First-principles data

compound & space group & system & method & remark & result \\
\hline
Zn3Se2Te & Pmm2 & - & Stillinger-Weber (force field) & - & volume 24.7 Å³ per atom \\
Ga$_{3}$PSb$_{2}$ & P3m1 & +4.5% shear strain between [0001] and [11-20] & DFT (LDA) & - & density of states within about 0.2 eV of the Fermi level 0.048 states/eV per atom; energy relative to the unstrained cell 5.400 meV/atom; shear stress 1.531 GPa \\
SrMo2Si2C & P4/mmm & +1.2% shear strain between [100] and [001] & DFT-PBEsol & without LO-TO splitting & highest zone-center phonon frequency 575 cm⁻¹ \\
In$_{2}$Li$_{2}$Se$_{3}$Te & C2 & - & DFT-r2SCAN & - & mean distance from the Li site to its 4 nearest neighbours 2.614 Å \\